With PET-OMat-S (machine-learned potential), we obtain for CaMn3SiGe3O12 (space group R-3) (remark: not the ground state) an elastic stiffness constant C44 of 102.1 GPa, a Poisson's ratio (Hill) of 0.257, a longitudinal sound velocity v_l (polycrystalline) of 7.924 km s⁻¹, an aggregate shear-wave velocity V_S of 4.530 km s⁻¹ and a Debye characteristic temperature from elastic data of 695.0 K.